{"compound": "La2Ir2Ni", "space_group": "Immm", "method": "PET-OMat-S (machine-learned potential)", "remark": "without LO-TO splitting", "top zone-centre optical mode [cm^-1]": 225}
{"compound": "InHgZnY₃", "space_group": "#139", "method": "vdW-DF3-opt2", "remark": "doubtful: it includes the strain energy of another functional's geometry", "formation energy [eV/atom]": -0.5}
{"compound": "NbY₆Se₁₂", "space_group": "#148", "method": "revTPSS", "remark": "doubtful: it includes the strain energy of another functional's geometry", "formation energy [eV/atom]": -1.6}
{"compound": "RhZrP", "space_group": "#216", "method": "BLYP", "remark": "doubtful", "effective mass of electrons [mₑ]": 0.42}
{"compound": "Bi₆Ga₅In", "space_group": "#156", "system": "biaxial ε∥ = -3%, (0001) plane", "method": "BEEF-vdW", "remark": "without LO-TO splitting", "top zone-centre optical mode [cm^-1]": 175}
{"compound": "Zn₂Y₃Si", "space_group": "#123", "system": "fixed Y₃Zn₂Ga cell", "method": "r²SCAN+SOC", "electronic DOS in a window of about ±0.2 eV centered on the Fermi energy [states/eV per atom]": 0.546}
{"compound": "Au₅Mn", "space_group": "#189", "system": "at a pressure of 6 GPa", "method": "r²SCAN", "remark": "without LO-TO splitting", "top zone-centre optical mode [cm^-1]": 178}
{"compound": "Cu₃K₂CsAs₂", "space_group": "#166", "system": "at a pressure of 2 GPa", "method": "B3LYP", "calculated band gap [eV]": 2.6}
{"compound": "magnesium metasilicate post-perovskite", "method": "GGA-PBEsol", "lowest zone-center optical phonon frequency (negative if imaginary) [cm^-1]": 207.5}
{"compound": "GaAl₂InN₂Sb₂", "space_group": "#6", "method": "PET-OMAD-S (machine-learned potential)", "lowest zone-center optical phonon frequency (negative if imaginary) [cm^-1]": 62.61}
{"compound": "rubidium tantalate", "space_group": "#148", "method": "HSE06", "lowest zone-center optical phonon frequency (negative if imaginary) [cm^-1]": 81.04}
{"compound": "Be₂Cd₂S₃Se", "space_group": "#38", "method": "PET-OMAD-S (machine-learned potential)", "bulk modulus B [GPa]": 71}